With PBE+D3(BJ), we obtain for TiAsCl (space group #156) (remark: doubtful) a mean electron mass of 4.12 electron masses.

With WC, we obtain for B2NP (space group #156) a mean electron mass of 0.40 electron masses.

Calculations on CSi3O8 (space group #65) with PBE+D3(BJ) yield a mean electron mass of 0.54 electron masses.

Calculations on Sn3SiC4 (space group #215) (-0.8% biaxial strain in the (001) plane) with DFT-LDA yield a mean electron mass of 0.46 electron masses.

With GGA-PBE, we obtain for GaAl3O6 (space group #8) (+0.8% uniaxial strain along [001]) a mean electron mass of 0.35 electron masses.

Calculations on SnGeC2 (space group Cm) with r²SCAN yield a mean electron mass of 0.18 electron masses.

Calculations on SrCaZrTiO6 (space group #112) (+2% uniaxial strain along [001]) with r2SCAN+D3(BJ)-ATM (remark: doubtful) yield a mean electron mass of 1.34 electron masses.

With vdW-DF-cx, we obtain for α-lead(II) oxide a mean electron mass of 0.33 electron masses.

With GGA-PBEsol, we obtain for LuGaO3 (space group #194) a mean electron mass of 0.33 electron masses.

Calculations on MgY2Te4 (space group #187) (+2% biaxial strain in the (0001) plane) with r²SCAN yield a mean electron mass of 0.99 electron masses.

Calculations on Pb2SSe (space group Amm2) with DFT-LDA (remark: doubtful) yield a mean electron mass of 0.12 electron masses.

With GGA-PBE, we obtain for Mg5HgO6 (space group #10) a mean electron mass of 0.29 electron masses.